- MgO2Zn in #123: the study of doping limits (r2SCAN, against HSE06's band edges) p-type Fermi-level pinning energy above the valence-band maximum 0.18 eV, n-type Fermi-level pinning position below the conduction band edge 0.26 eV
- BiCsO3 in #12, spin polarisation off: r2SCAN+rVV10 mass density 6.10 g/cm^3, cohesive energy (E_coh) 3.53 eV per atom
- InNaO6Si2 pyroxene, (11-1) facet: r2SCAN meta-GGA valence band maximum below the vacuum level 6.49 eV
- NiScSi in #62, (101) facet: RPBE RPBE-calculated nitrogen adsorption energy ΔE_N* -0.89 eV